Compound & Space group & System & Theory & Remark & Result & lab value \\
\hline
SnGa₄GeS₂ & I-4, #82 & - & r2SCAN meta-GGA & - & formation enthalpy -0.3 eV per atom & - \\
Hf₇Sc₃C₉ & R-3m, #166 & - & r2SCAN meta-GGA & - & formation enthalpy -0.9 eV per atom & - \\
YLiF₄ & I4₁/a, #88 & - & r2SCAN meta-GGA & - & shear modulus 34 GPa; Young's modulus E 90 GPa & shear modulus = 32 GPa, Young's modulus = 75 GPa (tetragonal, single crystal, 300 K) \\
Re₃Mo₄W₄Si₂₂ & C2/m, #12 & compare: mixture & RPBE against the same mixture relaxed again & - & E_RPBE(compound) − E_RPBE(competing-phase mixture) 30 meV/atom & - \\
GaInO₃ & R3c, #161 & - & HSE06 hybrid DFT & - & theoretical direct gap Eg^dir 3.50 eV; bandgap calculated with spin–orbit coupling (SOC) 3.43 eV & GaInO3 (β-Ga2O3 type, C2/m): band gap = 3.3 eV (approximate) \\
Ga₃LuSrS₇ & P31c, #159 & (10-10)-oriented surface & r2SCAN+rVV10 & - & γ_surf 0.6 J/m2 & - \\
triclinic CuWO4 & P-1 & - & r2SCAN+U & - & formation enthalpy -1.7 eV per atom & formation enthalpy = -1105 kJ/mol, or -1.9088 eV/atom (298 K) \\
Ni4Zn3Pb & P4/nmm & - & r2SCAN meta-GGA & - & surface energy weighted by Wulff facet area fractions 0.53 J/m2; percentage of total facet area from the dominant form in the equilibrium morphology 75 %; equilibrium crystal shape (ECS) flatness 5.72; elongation of the Wulff shape 1; sphericity of the Wulff shape 0.59; energy of formation of a 5 nm nanocrystal -0.019 eV per atom & - \\
ScAgSi₂O₆ & C2/c, #15 & Vac_O (q = 0) defect, in the oxygen-rich limit & HSE06 hybrid DFT & - & E_form 5.2 eV & - \\
Mo₂SiSe₄S₂ & P2₁/c, #14 & - & G0W0 with spin-orbit coupling & - & theoretical band-gap energy 1.4 eV & - \\
Ga₄Si₉P₁₀Te₃ & P4₂/mmc, #131 & - & r2SCAN+rVV10 & - & density 4.05 g/cm^3; cohesion energy 3.94 eV per atom; density of states at the Fermi level 0.071 per eV per atom & - \\
MnHgGe₂Te₂O₁₂ & P-3, #147 & - & r2SCAN+U & - & shear modulus 46 GPa; Young's modulus E 124 GPa & - \\
Pd₄ZrHfBa₂ & P4/mmm, #123 & - & r2SCAN meta-GGA & - & cell volume per atom 23 Å3/atom & - \\
BeSiB2P4 & I-4 & (110) surface & r2SCAN meta-GGA & may be polar & γ_surf 1.5 J/m2 & - \\
Sn₁₃Ni₄Y₃ & Pm-3n, #223 & (110)-oriented surface, slab: large & learned potential, on a structure that it relaxed and DFT didn't & - & H adsorption energy from a machine-learned potential (geometry optimized with that potential, not DFT) -0.03 eV; S adsorption energy from a machine-learned potential (geometry optimized with that potential, not DFT) -1.71 eV; ΔΔE_ads(H − S) with both relaxation and energies from a machine-learning interatomic potential and no DFT relaxation 1.69 eV & - \\
Al4O & P3m1 & - & r2SCAN+rVV10 & - & density 3.01 g/cm^3; cohesion energy 4.56 eV per atom; density of states at the Fermi level 0.237 per eV per atom & - \\
Tb₂Ge₂O₇ & P1, #1 & - & r2SCAN+rVV10 & - & density 6.89 g/cm^3; energy relative to competing phases 42 meV/atom & - \\
ThCeO₄ & I4₁/amd, #141 & - & HSE06 hybrid DFT & - & cell volume per atom 14 Å3/atom & - \\
Ca₂Na₄GeSe₂ & P-3m1, #164 & - & r2SCAN meta-GGA & - & formation enthalpy -1.1 eV per atom & - \\
FeCoMg₃₀O₃₂ & P4/mmm, #123 & Vac_O (q = 0) defect & r2SCAN+U & - & change in net magnetic moment per vacancy 0.00 Bohr magnetons & - \\
VSbO₅ & P4₁2₁2, #92 & (201)-oriented surface & r2SCAN+rVV10 & - & electron affinity at the semilocal level 5.89 eV; IE (semilocal DFT) 8.37 eV & - \\
TiMg₂O₄ & Pnma, #62 & Vac_O defect & r2SCAN, against HSE06's band edges & - & EC − ED of the O vacancy 2.04 eV; energy of the defect's acceptor level (E_VBM = 0) 5.45 eV & - \\
Mg₆K₅CsF₁₈ & P4/mmm, #123 & - & r2SCAN+rVV10 & - & formation enthalpy -3.6 eV per atom & - \\
Ca4Pd3C12 & P-3m1 & - & r2SCAN meta-GGA & - & bulk elastic modulus 114 GPa & - \\
ThCa₂₆C₂₇Se₉ & P-6m2, #187 & - & G0W0 with the Bethe-Salpeter equation (from r2SCAN) & - & theoretical Eg^opt (G0W0+BSE) 0.59 eV; theoretical exciton binding energy included in the optical gap 0.64 eV & - \\
TaHfLuO₆ & P2₁/c, #14 & - & HSE06 hybrid DFT & - & formation enthalpy -3.4 eV per atom & - \\
GeS₂ & I-42d, #122 & - & r2SCAN meta-GGA & - & formation enthalpy -0.4 eV per atom & GeS2 (phase not stated): formation enthalpy = -125.4 kJ/mol (298 K) \\
Ga₂Cu₂Ca₂Ba₂O₆SeS & Pmma, #51 & (001)-oriented surface & r2SCAN+rVV10 & - & IE (semilocal DFT) 1.60 eV; electron affinity at the semilocal level 0.25 eV & - \\
Cd₂Sr₄As₂Se₃ & P-3m1, #164 & - & r2SCAN+rVV10 & - & shear modulus 32 GPa; Young's modulus E 78 GPa & - \\
Mg13TeS12 & C2/m & - & r2SCAN meta-GGA & - & theoretical band-gap energy 1.4 eV & - \\
Cd₃CaSb₄O₁₄ & R-3m, #166 & - & r2SCAN+rVV10 & - & net magnetic moment μ 0.0 Bohr magnetons per atom & - \\
Y2ThGeSi4 & Amm2 & - & HSE06 hybrid DFT & - & cell volume per atom 21 Å3/atom & - \\